DFT results

r2SCAN predicts that SrSc34O6N29 (I4/m) has a net spin moment of 0.00 Bohr magnetons per atom. HSE06 gives HfSn2O6 (P4_2/mnm) a net spin moment of 0.00 Bohr magnetons per atom.